r²SCAN+U gives Fe₃Sb(PO₄)₆ (R3, #146) a net spin moment of 0.26 Bohr magnetons per atom.
r²SCAN gives Nb₈Co₂RhSb₄ (I4̄2m, #121) a DOS at E_F of 0.71 per eV per atom.
r²SCAN gives Cs₂Au₃H₆ (C2/m, #12) an ε″ (interband, 3 eV) of 2.8 and an ε″ (interband, 5 eV) of 2.9.
r²SCAN+U gives Sr₄CrRuO₈ (Cmmm, #65) an n-type DOS effective mass of 3.0 m_e, a 300 K effective density of conduction-band states N_C of 1.3e+20 cm^-3, an energy separation to the next conduction band of the same spin of 0.01 eV, an absolute energy difference between the majority- and minority-spin conduction band edges of 1.26 eV, a hole effective mass m_h* of 2.5 m_e and a hole DOS effective mass of 4.0 m_e.